Formula & System & Functional & Remark & Quadrupole coupling C_Q of ⁷¹Ga [MHz] & Field-gradient asymmetry η \\
\hline
amorphous InGaZnO4 (cooled at 270 K/ps) & Ga atom (with a share of the trapped electrons; neighbours O at 1.89, 1.90, 1.95 and 2.19 Å; nearest metal Zn at 2.60 Å; 3.64 Å from the defect) at an O vacancy holding one H (charge -1; as H on metal; the missing O was bonded to 2 In and 2 Zn; nearest metals Zn at 1.8 Å, In at 2.1 Å, Zn at 2.1 Å, In at 2.4 Å and Ga at 3.3 Å) & LAK on r2SCAN geometries & such values missed their lab check; a learned potential made the glass; it may ionize in a larger cell; metals trap two of the electrons, and in HSE06 such forms are almost never as stable as charge +1 & 18.1 & 0.64 \\